Computed values

When an O atom (bonded to 2 In and 1 Ga; 3.49 Å from the defect) at an O vacancy holding one H (charge -1; as H on metal; the missing O was bonded to 3 In; nearest metals In at 1.6 Å, In at 1.9 Å, In at 2.1 Å, Zn at 3.0 Å and Zn at 3.3 Å) in underdense amorphous InGaZnO4 of density 4.75 g/cm³ is calculated with r²SCAN (remark: not checked against measurements; a learned potential made the glass; it may ionize in a larger cell; metals trap two of the electrons, and in HSE06 such forms are almost never as stable as charge +1; without the cell's charged background, about 0.2 eV higher per unit of positive charge; with the core hole its sign may differ), the initial-state O 1s binding-energy shift (relative to its element's mean in the defect-free film) is -0.81 eV and the initial-state O 1s binding-energy shift (relative to the same atom without the defect) is -0.33 eV.